{"compound": "amorphous Y2O3", "system": "reaction Y-O + HCl → Y-Cl + H-O of one molecule with one Y-O bond, at one 2.32 Å bond picked for a low transition state, with the attacked Y bonded to 6 O, and the leaving O to 3 Y at angles of 96° and 131° to the bond, in the product", "method": "r2SCAN+rVV10", "remark": "a learned potential made the glass; other bonds change too; the molecule falls apart with no barrier", "Y–O distance for the scissile bond (attacked to departing atom) [Å]": 3.41, "distance between the attacked Y and the Cl of the molecule [Å]": 2.95, "Cl–H distance (Cl from the molecule, H the transferred atom) [Å]": 2.02, "distance of the transferred hydrogen atom from the leaving oxygen atom [Å]": 0.98}